Simulation summary

| Formula | Method | Remark | Dissociation energy at 0 K [eV] |
|---|---|---|---|
| gas-phase dissociation RuCpEt(CO)2⁺ → RuEt(CO)2 + Cp⁺ | ωB97M-V//ωB97X-D3(BJ) | not checked against measurements | 4.46 |
| the gas-phase dissociation ZnCl2(OH2)⁻ (in loosely held pieces) → ZnCl2⁻ + H2O | ωB97M-V//ωB97X-D3(BJ) | not checked against measurements | 0.45 |
| gas-phase unimolecular decomposition of the MoF2(NH2) cation to MoF(NH2) + F⁺ | ωB97M-V//ωB97X-D3(BJ) | not checked against measurements | 14.54 |
| the gas-phase dissociation B(CH2SiMe3)Cl2⁻ → BCl2⁻ + CH2SiMe3 | ωB97M-V//ωB97X-D3(BJ) | not checked against measurements; the ion is at best metastable | 3.23 |
| the gas-phase dissociation Nb(SiH3)Cl4⁺ (rearranged) → Nb(SiH3)Cl3⁺ + Cl | ωB97M-V//ωB97X-D3(BJ) | not checked against measurements | 3.58 |
| reaction TiCl(OH)2⁺(g) → TiCl(OH)(g) + OH⁺(g) | ωB97M-V//ωB97X-D3(BJ) | not checked against measurements | 9.87 |
| gas-phase dissociation GeMeI2⁺ → GeI2⁺ + CH3 | ωB97M-V//ωB97X-D3(BJ) | not checked against measurements | 3.17 |
| gas-phase dissociation BMe3(AsH3)⁻ (in loosely held pieces) → BMe2(AsH3)⁻ (rearranged) + CH3 | ωB97M-V//ωB97X-D3(BJ) | not checked against measurements | 0.81 |
| gas-phase dissociation AlH2(OSiMe3)⁺ → AlH(OSiMe3)⁺ (rearranged) + H | ωB97M-V//ωB97X-D3(BJ) | not checked against measurements | 0.83 |
| the gas-phase dissociation RuI4⁻ → RuI3⁻ + I | ωB97M-V//ωB97X-D3(BJ) | not checked against measurements; unsure, as CCSD(T) disagrees; a ground state's spin is unsure | 1.35 |
| gas-phase dissociation Zr(MeCp)Me⁻ → Zr(MeCp) + CH3⁻ | ωB97M-V//ωB97X-D3(BJ) | not checked against measurements; a ground state's spin is unsure | 3.43 |
| reaction In(NH2)2⁺(g) → In(NH2)(g) + NH2⁺(g) | ωB97M-V//ωB97X-D3(BJ) | not checked against measurements | 5.68 |
| the gas-phase dissociation SiF3(NHMe)⁺ → SiF3⁺ + NHMe | ωB97M-V//ωB97X-D3(BJ) | not checked against measurements | 4.24 |
| SiH⁻ + SiH3O dissociation channel of gas-phase SiH(OSiH3)⁻ | ωB97M-V//ωB97X-D3(BJ) | not checked against measurements | 4.78 |
| the gas-phase dissociation CH2I⁻ → CHI⁻ + H | ωB97M-V//ωB97X-D3(BJ) | not checked against measurements | 3.85 |
| the gas-phase dissociation AlMe2(tBu)⁻ → AlMe(tBu) + CH3⁻ | ωB97M-V//ωB97X-D3(BJ) | not checked against measurements; the ion is at best metastable | 3.54 |